When orthorhombic CaMg2Ru intermetallic (Cmcm) is calculated with r2SCAN, the interband ε2 (0.5 eV) is 58, the interband ε2 (0.75 eV) is 43, the interband ε2 (1 eV) is 28, the interband ε2 (1.25 eV) is 28, the interband ε2 (1.5 eV) is 22 and the interband ε2 (2 eV) is 18.

We ran r2SCAN on Mg2PdPt5 (Pbam) and found that its interband ε2 (0.5 eV) is 53, its interband ε2 (0.75 eV) is 40, its interband ε2 (1 eV) is 39, its interband ε2 (1.25 eV) is 32, its interband ε2 (1.5 eV) is 30 and its interband ε2 (2 eV) is 22.

When ErCuSn (P63/mmc) is calculated with r2SCAN, the interband ε2 (3 eV) is 9.7 and the interband ε2 (5 eV) is 9.7.

When tetragonal calcium magnesium gold germanide (Ca2MgAu3Ge4) (P-4m2) is calculated with r2SCAN, the interband ε2 (0.5 eV) is 65, the interband ε2 (0.75 eV) is 41, the interband ε2 (1 eV) is 26, the interband ε2 (1.25 eV) is 25, the interband ε2 (1.5 eV) is 12 and the interband ε2 (2 eV) is 13.

We ran r2SCAN+rVV10 on cubic rubidium rhodium chloride (Rb2RhCl6) (Fm-3m) and found that its interband ε2 (3 eV) is 1.7 and its interband ε2 (5 eV) is 4.7.

When orthorhombic Rh5PdAl6 intermetallic (Immm) is calculated with r2SCAN, the interband ε2 (3 eV) is 8.9 and the interband ε2 (5 eV) is 5.1.

When Ti6Si2B (P-62m) is calculated with r2SCAN, the interband ε2 (3 eV) is 21 and the interband ε2 (5 eV) is 7.7.

We ran r2SCAN on tetragonal DyRuAsO (P4/nmm) and found that its interband ε2 (3 eV) is 10 and its interband ε2 (5 eV) is 5.3.

When hexagonal ZrPdCuAl intermetallic (P-6m2) is calculated with r2SCAN, the interband ε2 (0.5 eV) is 52, the interband ε2 (0.75 eV) is 44, the interband ε2 (1 eV) is 23, the interband ε2 (1.25 eV) is 15, the interband ε2 (1.5 eV) is 15 and the interband ε2 (2 eV) is 18.

When monoclinic La3Ag8Al3 intermetallic (C2/m) is calculated with r2SCAN, the interband ε2 (0.5 eV) is 90, the interband ε2 (0.75 eV) is 50, the interband ε2 (1 eV) is 36, the interband ε2 (1.25 eV) is 27, the interband ε2 (1.5 eV) is 22 and the interband ε2 (2 eV) is 17.

When orthorhombic Ca3RhAg intermetallic (Fmmm) is calculated with r2SCAN, the interband ε2 (3 eV) is 5.5 and the interband ε2 (5 eV) is 3.9.

We ran r2SCAN on monoclinic silver gold antimonide (Ag7Au4Sb) (C2/m) and found that its interband ε2 (0.5 eV) is 80, its interband ε2 (0.75 eV) is 61, its interband ε2 (1 eV) is 48, its interband ε2 (1.25 eV) is 35, its interband ε2 (1.5 eV) is 26 and its interband ε2 (2 eV) is 12.